Simulation summary

La2Zr2O5Te2 (I4/mmm), v_O^{×} defect (2-fold site), 33-atom supercell
functional: r²SCAN
mean outward shift of the defect site's first shell of neighbours: -0.129 Å
largest shift of a host atom: 0.129 Å

MoCrC2 (P-3m1), v_C^{×} defect (site 1 of 2), 32-atom supercell
functional: r²SCAN
mean outward shift of the defect site's first shell of neighbours: 0.071 Å
largest shift of a host atom: 0.167 Å

Pd2Au5Zn (Pbam), Au_Pd^{×} defect, 32-atom supercell
functional: r²SCAN
mean outward shift of the defect site's first shell of neighbours: 0.028 Å
largest shift of a host atom: 0.074 Å

ScHfIrCo (F-43m), Co_Sc^{×} defect, 32-atom supercell
functional: r²SCAN
mean outward shift of the defect site's first shell of neighbours: -0.014 Å
largest shift of a host atom: 0.074 Å

Zr2Ti3NbN6 (Pm), v_Ti^{×} defect (site 3 of 3), 24-atom supercell
functional: r²SCAN
mean outward shift of the defect site's first shell of neighbours: 0.106 Å
largest shift of a host atom: 0.142 Å

CaAuAl (Pnma), neutral Ca-on-Au antisite, 24-atom cell
functional: r²SCAN
mean outward shift of the defect site's first shell of neighbours: 0.298 Å
largest shift of a host atom: 0.368 Å

ordered In0.25Al0.75P0.5As0.5 (Amm2), v_As^{×} defect (next to 2 Al and 2 In), 32-atom supercell
functional: r²SCAN
mean outward shift of the defect site's first shell of neighbours: -0.205 Å
largest shift of a host atom: 0.530 Å

MoMnF5 (C2/c), v_F^{×} defect (site 2 of 3), 28-atom supercell
functional: GGA-PBEsol
mean outward shift of the defect site's first shell of neighbours: -0.729 Å
largest shift of a host atom: 1.021 Å

BeGePAs (I212121), neutral Be-on-As antisite, 64-atom cell
functional: r²SCAN
mean outward shift of the defect site's first shell of neighbours: 0.031 Å
largest shift of a host atom: 0.189 Å

Mo2CrPtN (P4/mmm), Cr_Mo^{×} defect, 30-atom supercell
functional: r²SCAN
remark: doubtful
mean outward shift of the defect site's first shell of neighbours: -0.074 Å
largest shift of a host atom: 0.074 Å

TiNbMo2 (F-43m), neutral Ti-on-Mo antisite (next to 4 Mo and 4 Ti), 32-atom cell
functional: r²SCAN
mean outward shift of the defect site's first shell of neighbours: 0.034 Å
largest shift of a host atom: 0.037 Å

SrLa3Rh8 (R3m), v_La^{×} defect (next to 4 La and 12 Rh), 36-atom supercell
functional: r²SCAN
mean outward shift of the defect site's first shell of neighbours: -0.084 Å
largest shift of a host atom: 0.589 Å